DFT results

Fe2Co3Ni2 in C2/m, (001) surface, ending in Co over Ni / DFT (r2SCAN) / outer atoms move out from slab middle (Co) -0.15 Å
Co2Fe0.25V0.75Al in Fm-3m, no. 225, disordered solid solution / DFT (r2SCAN) / volume 11.6 Å³ per atom